{"compound": "anatase TiO2 (I41/amd) with Cl on 1.56% of the O sites (9.1×10²⁰ cm⁻³)", "system": "periodic array of neutral dopants, at the undoped r2SCAN lattice, site symmetry m, no spin-orbit coupling", "method": "TASK on r2SCAN geometries", "remark": "the same calculation in HSE06 missed its lab check; another form is close in energy, and other methods may prefer it", "calculated band gap change of the undoped host at the same electron concentration in a jellium background [eV]": 0.050, "optical effective mass m*_opt of the dopant-free host with as many extra electrons and a uniform neutralizing background [m_e]": 0.910, "bare plasma frequency ωp of the dopant-free host with equally many electrons in jellium [eV]": 1.18}
{"compound": "otherwise H-covered 3C-SiC(001)-2×1", "system": "reaction SiF4(g) → SiF3* + F* (dissociative adsorption) at the two atoms of one dimer (bare Si and bare Si), 1.52 nm² cell", "method": "r2SCAN+rVV10", "remark": "not checked against measurements", "reactant adsorption energy (negative if bound) [eV]": -0.32, "energy of the product relative to the separated reactants [eV]": -2.84}
{"compound": "tetragonal BaTiO3", "space_group": "P4mm", "system": "Rh on Ti's site", "method": "DD-RSH-CAM", "remark": "the perfect host is probably unstable at 0 K; a charge may not be stable", "PL band width W(300 K) for electron capture by the 0 state [eV]": 0.69}
{"compound": "elementary step C₂H₄* → 2CH₂* on HfN(100) (Hf/N-terminated)", "method": "RPBE//rev-vdW-DF2", "Ea from the adsorbed reactant [eV]": 1.77, "apparent activation barrier, referenced to the gas-phase reactant [eV]": 1.24}
{"compound": "pristine α-Al₂O₃(0001)", "system": "surface Al atom (bonded to 5 O; 1.6 Å below the adsorbate-free surface's top heavy atom; one of 2 alike) beside intact adsorbed WOCl4, coverage 0.73 per nm²", "method": "PBEsol ΔSCF on r2SCAN+rVV10 geometries", "remark": "its lab check passed, but had no case like this; partly dissociated, with a bond stretched by over 18%; its calibration, in a metal, may not carry over; at best metastable, as a reacted form is lower; a bond of the surface opens", "Al 2p3/2 core-level binding energy (CLBE, from the surface's pre-adsorption vacuum level, aligned to one measured peak) [eV]": 78.52}
{"compound": "reaction Ru(C2H5)Cp(CO)2* + O* → Ru(C2H5)Cp(CO)* + CO2* on Ru(10-15) precovered with 5.9 O per nm²", "system": "1.69 nm² cell", "method": "harmonic transition-state theory on r2SCAN+rVV10//rev-vdW-DF2", "remark": "the same calculation in rev-vdW-DF2 missed its lab check on clean surfaces' barriers; the layer rearranges into a higher form than its reference, and a lower one may exist; the barrier may be far too high, as the path may not begin at the reactant's lowest pose; the search may have missed a lower arrangement of the layer; the barrier may be too low, as DFT didn't follow the whole path; DFT didn't follow the whole path; may be too fast, as any rise to the separated fragments isn't counted", "log10 k_fwd (s⁻¹ per site, unit coverages) at 200 °C": -1.5, "log10 k_fwd (s⁻¹ per site, unit coverages) at 300 °C": 1.1, "log10 k_fwd (s⁻¹ per site, unit coverages) at 400 °C": 2.8}
{"compound": "amorphous In-Zn oxide (In:Zn = 1:2)", "system": "mean spectrum of 8 random O atoms, defect-free, quenched sample 2, 1 eV broadening, energy scale calibrated to ZnO's measured peak", "method": "r2SCAN with half a core hole", "remark": "such values missed their lab check; a learned potential made the glass", "E_onset (O K-edge, σ = 0.25 Mb) [eV]": 531.64, "E_centroid (O K-edge XAS, 528–548 eV) [eV]": 538.56, "energy position of peak 1 of 2 in the O K-edge X-ray absorption near-edge structure [eV]": 534.0, "O K-edge absorption peak energy (2nd of 2 peaks) [eV]": 537.3}
{"compound": "interstitial H near the interface of amorphous Al2O3 on ZnO(11-20)", "system": "1.8 Å into the amorphous Al2O3 from interface 1, bonded to 1 O at charge +1, bonded to 1 Al at charge -1, Fermi level at the VBM of ZnO, against H2 molecules", "method": "HISS", "remark": "one site in one model; not checked against measurements", "E_f (q = 0) [eV]": 2.49, "E_f (q = -1) [eV]": 4.71}
{"compound": "reactant complex (RC) for the abstraction SiH₃N(CH₃)₂(g) + Br(g) → SiH₃N(CH₂)(CH₃)(g) + HBr(g)", "system": "doublet", "method": "ωB97X-D3(BJ)", "carbon–hydrogen distance for the bond that the reaction cleaves [Å]": 1.10, "Mayer bond order of the reaction's scissile C–H bond": 0.95, "r(Br–H) for the bond made in the reaction [Å]": 3.19, "MBO of the Br–H bond that forms in the reaction": 0.00}
{"compound": "hexagonal GaN", "system": "zinc–zinc complex (Zn_{Ga}–Zn_{Ga}), charge -1, spin 1/2, about Cs symmetry, nucleus: Ga with 4 N at 1.92 to 1.95 Å, 3.7 Å from the atom with the most spin, mean of 2 alike", "method": "HSE06", "CQ(⁶⁹Ga) [MHz]": -6.61, "electric field gradient asymmetry parameter": 0.16, "Voronoi spin population of the atom [electrons]": -0.002, "s-projected spin magnetization within the atom's PAW sphere [electrons]": -0.001, "p-orbital spin population in the atom's PAW sphere [electrons]": -0.002, "atomic d spin population ρd (PAW sphere) [electrons]": 0.001}
{"compound": "the gas-phase dissociative ionization e⁻ + SiF2(OtBu) → SiF2⁺ + OtBu + 2 e⁻", "method": "CCSD(T)//ωB97X-D3(BJ)", "remark": "not checked against measurements", "thermochemical threshold at 0 K [eV]": 13.75}
{"compound": "H_i close to the Si(001)–SiO₂ boundary", "system": "0.5 Å into the Si from interface 1, bonded to 1 O at charge +1, bonded to 1 Si at charge -1", "method": "HISS", "remark": "one site in one model; shallow levels aren't counted; its depth differs with its charge", "thermodynamically stable charge state with the Fermi level at the Si valence band maximum [e]": 1, "stable charge state with the Fermi level at the conduction band minimum of Si [e]": -1}
{"compound": "polar o-ZrO₂ co-doped on the cation sublattice with Si (3.12%) and Sn (3.12%)", "system": "stress-free, one quasi-random Zr30SiSnO64 cell, uniform polarization reversal through the tetragonal structure", "method": "HSE06 on r2SCAN+rVV10 geometries", "calculated bandgap (at the transition state) [eV]": 5.34}
{"compound": "hydroxylated (101) face of α-cristobalite SiO₂ with 4.9 OH nm⁻² present as single silanols", "system": "band of the O-H stretch of weakly hydrogen-bonded OH bonded to Si (the lower in wavenumber of 2 such; one mode per cell) at the reacting site before the step O-H* + SiH2I2 → O-SiH2I* + HI, 1.6 nm² cell", "method": "r2SCAN+rVV10", "remark": "not checked against measurements", "IR intensity per cell from the dynamic dipole normal to the surface [km/mol]": 18}
{"compound": "baddeleyite (ZrO₂)", "system": "nitrogen–lanthanum complex (N_{O}–La_{Zr}), charge +1, spin 1/2, on the O site with 3 Zr at a mean 2.09 Å, about C1 symmetry, nucleus: N with 1 O at 1.38 Å, 2 Zr at 2.18 to 2.31 Å and 1 La at 2.94 Å, part of the defect and with the most spin", "method": "DD-PBE0 on HSE06 geometries", "¹⁴N isotropic hyperfine coupling constant [MHz]": 29.2, "¹⁴N anisotropic hyperfine constant b (A∥ = a + 2b) [MHz]": 39.3, "¹⁴N quadrupole coupling constant e²qQ/h [MHz]": -6.62, "Voronoi spin population of the atom [electrons]": 0.764}
{"compound": "β-Ga₂O₃", "system": "nitrogen–iron complex (N_{O}–Fe_{Ga}), charge +1, spin 5/2, on the Ga site with 6 O at a mean 2.00 Å and the O site with 3 Ga at a mean 1.87 Å, about Cs symmetry, nucleus: Fe with 5 O at 1.94 to 2.13 Å and 1 N at 2.09 Å, part of the defect and with the most spin", "method": "r2SCAN on HSE06 geometries", "remark": "transition-metal guests' couplings missed their lab check; the orbital term is left out, and may be large", "⁵⁷Fe isotropic HFC constant [MHz]": -16.1, "iron-57 axial hyperfine constant (A∥ − A_iso)/2 [MHz]": -0.33}
{"compound": "(110) silicon with HfO₂ over an interlayer of SiO₂", "system": "O atom (bonded to 4 Hf at 2.15 to 2.27 Å; 2.5 Å from the defect's centre; 1.3 Å into the amorphous HfO2 from the SiO2/HfO2 interface nearest the channel's upper face) at an O vacancy (charge 0; 1.0 Å into the amorphous SiO2 from the SiO2/HfO2 interface nearest the channel's upper face) in a stack", "method": "HSE06 ΔSCF", "remark": "atoms' shifts narrowly missed their lab check; one small model of the interface; includes this model's interface dipole", "O 1s core-level shift relative to the mean binding energy inside the defect-free amorphous SiO₂ on the channel's upper face [eV]": -1.10}
{"compound": "t-phase ZrO₂ (space group P42/nmc) with 6.25 cation% Sr and 12.5 cation% Ta", "system": "stress-free, one quasi-random Zr26Ta4Sr2O64 cell", "method": "r2SCAN+rVV10", "remark": "not checked against measurements; the tetragonal cell is distorted, and is tetragonal only on average; the atoms moved further after the cell was relaxed, which leaves some stress", "one third of the trace of the optical dielectric tensor": 4.98}
{"compound": "elementary step Co(CH₂CHCH₂)(CO)₃* ⟶ Co(CO)₃* + CH₂CHCH₂* on CoSi₂(111) (Si termination) precovered with 5.4 CH₃/nm²", "system": "1.49 nm² cell", "method": "RPBE//rev-vdW-DF2", "remark": "the barrier may be far too high, as the path may not begin at the reactant's lowest pose; the surface itself rearranges; a lower path may have been missed", "apparent activation barrier, referenced to the gas-phase reactant [eV]": 1.70}
{"compound": "InSb (F-43m) with Sn on 3.12% of the In sites (4.5×10²⁰ cm⁻³)", "system": "periodic array of neutral dopants, at the undoped r2SCAN+rVV10 lattice, no spin-orbit coupling", "method": "HSE06 on r2SCAN geometries", "remark": "this method missed its lab check", "calculated band gap change of the undoped host at the same electron concentration in a jellium background [eV]": -0.012}
{"compound": "bare Mo(110)", "system": "N atom (bonded to 2 C and Ta) of intact adsorbed Ta(NtBu)(NEt2)3, coverage 0.65 per nm²", "method": "r2SCAN+rVV10", "N-C bond length (min) [Å]": 1.45, "longest N–C bond [Å]": 1.46, "d_N-Ta [Å]": 2.03, "height h above the top non-H atom of the adsorbate-free slab [Å]": 3.8}
{"compound": "metal-ferroelectric-metal stack of (111)-oriented Pca2_1 Hf₀.₅Zr₀.₅O₂ and Rh(111) electrodes at zero bias", "system": "6 cation planes thick, ordered alloy, fcc Rh strained to fit the film, abrupt single-domain model, polarization counted from cubic fluorite, with 1/2 O added and 1/2 H added for each outermost cation at its top interface, polarized toward the top interface", "method": "LDA on r2SCAN+rVV10 geometries", "remark": "the same calculation in HSE06 missed its lab check", "φBn at the interface where P points from the electrode into the film [eV]": 1.81, "electron barrier Φe at the interface with positive bound polarization charge [eV]": 2.18, "EF − EV at the interface that the polarisation points away from [eV]": 2.16, "hole injection barrier at the electrode to which the polarization points [eV]": 1.79}
{"compound": "atomic N adsorbed on the Al/Cu-terminated (001) surface of η2-CuAl (axis setting b < c < a)", "system": "1.23 nm² cell", "method": "optB88-vdW//rev-vdW-DF2", "remark": "not checked against measurements; the surface itself rearranges; at best metastable in rev-vdW-DF2; may be far too high, as forms that rebuild the surface were set aside", "average formation energy per adsorbed species at 10.6 per square nanometre, relative to N₂ in the gas phase [eV]": -0.89}
{"compound": "amorphous In-Ga-Zn oxide (In:Ga:Zn = 2:3:1)", "system": "O atom (bonded to 2 Ga and 1 Zn; 3.10 Å from the defect) at an O vacancy with one H 3.0 Å away (charge -1; as H on metal; the missing O was bonded to 2 Ga and 1 Zn; the metals nearest to the vacant site are Zn at 1.8 Å, In at 2.0 Å, In at 2.5 Å, Ga at 3.3 Å and Ga at 3.5 Å)", "method": "r²SCAN", "remark": "not checked against measurements; a learned potential made the glass; metals trap two of the electrons, and in HSE06 such forms are almost never as stable as charge +1; includes a lasting rearrangement of the glass; without the cell's charged background, about 0.2 eV higher per unit of positive charge; with the core hole its sign may differ", "initial-state O 1s core-level shift (CLS) from the mean O binding energy in the defect-free film [eV]": 0.05, "initial-state oxygen 1s core-electron binding energy minus that of the same atom without the defect [eV]": 0.22}
{"compound": "subsurface F interstitial at the Al-terminated Al₃Ti(110) surface", "system": "the most weakly bound atom of an adsorbed layer of 5.7 F atoms/nm² (4 per cell), with the others left on the surface, most stable site up to 2.15 Å deep", "method": "rev-vdW-DF2", "F vibrational frequency (lowest of three modes, frozen lattice) [cm-1]": 158, "middle of the three vibrational frequencies of F (host atoms fixed) [cm-1]": 193, "largest of the three fluorine vibration frequencies in the rigid-lattice approximation [cm-1]": 349}
{"compound": "H⁺-coupled one-electron reduction of aqueous [VOF₅]²⁻ to [VF₅(OH)]²⁻", "method": "ωB97M-V/SMD//B3LYP-D4 with 12 explicit outer waters", "remark": "the method's mean absolute error on like measurements is 0.19 V", "standard potential E° vs. SHE [V]": 0.99}
{"compound": "amorphous InGaZnO4 of low density (5.24 g/cm³)", "system": "O atom (bonded to 2 In and 1 Zn; 2.79 Å from the defect) at an O vacancy with one H 3.1 Å away (charge -1; as H on metal; the missing O was bonded to 1 In, 2 Ga and 1 Zn; the metals nearest to the vacant site are Zn at 1.6 Å, In at 2.0 Å, Ga at 2.3 Å, In at 3.2 Å and Ga at 3.4 Å)", "method": "r²SCAN", "remark": "such values missed their lab check; a learned potential made the glass; it may ionize in a larger cell; metals trap two of the electrons, and in HSE06 such forms are almost never as stable as charge +1", "¹⁷O C_Q [MHz]": 4.39, "quadrupolar asymmetry parameter ηQ": 0.69}
{"compound": "TaAs", "space_group": "I41md", "system": "free-standing 1.62 nm diameter [110] nanowire, 58 atoms per repeat, as Ta29As29, 300 K, current along the wire", "method": "RPBE on rescaled r2SCAN geometries", "remark": "not checked against measurements; partly reconstructed from the ideal cut; a lower structure may have been missed", "ballistic conductance [G₀]": 3.46, "ballistic conductance per unit cross-sectional area [×10¹⁵ S/m²]": 0.127, "(G_bal/A)/(G_bal/A)_bulk": 2.91, "fraction of bulk conductivity at the same constant scattering time": 0.775}
{"compound": "Mg at the Σ5 (310)[001] symmetric tilt grain boundary in fcc Ir", "system": "substituting for Ir, 4.28 solute atoms per nm²", "method": "LAK + Landauer transport", "remark": "the same calculation in r2SCAN missed its lab check on pure metals' clean boundaries; the solute changed the boundary's structure; may not be converged", "ΔRA relative to the clean boundary [fΩ m²]": -0.047, "RA [fΩ m²]": 0.772, "average probability of electron reflection [%]": 60.9, "Landauer G/A [×10¹⁵ S/m²]": 0.7885}
{"compound": "reaction AlH3(N(CH3)3)* → AlH3* + N(CH3)3* on Al-terminated RuAl(100) precovered with 13.0 F per nm²", "system": "1.07 nm² cell", "method": "harmonic transition-state theory on rev-vdW-DF2", "remark": "this method missed its lab check on clean surfaces' barriers; the surface itself rearranges; the layer rearranges into a higher form than its reference, and a lower one may exist; only an estimate, as no saddle converged; may be too fast, as any rise to the separated fragments isn't counted", "log10 γ (reaction probability per gas-phase collision with the surface, no blocking by the layer, 300 °C)": -0.3}
{"compound": "C_N near the Si₃N₄/GaN heterointerface on the polar faces", "system": "1.4 Å into the GaN from interface 1, the Ga face, (0001), of GaN against Si3N4", "method": "TASK", "remark": "one site in one model; the same calculation in HSE06 missed its lab check", "defect transition level (+1/0) above EV of GaN [eV]": 0.09, "defect transition level (0/-1) above EV of GaN [eV]": 0.64}
{"compound": "In-Ga-O in the amorphous phase (In:Ga at. ratio 3:1)", "system": "O atom (bonded to 1 In and 2 Ga at 1.86 to 2.24 Å), defect-free, quenched sample 6", "method": "r2SCAN with semicore states", "remark": "such values missed their lab check; a learned potential made the glass", "¹⁷O C_Q [MHz]": 3.86}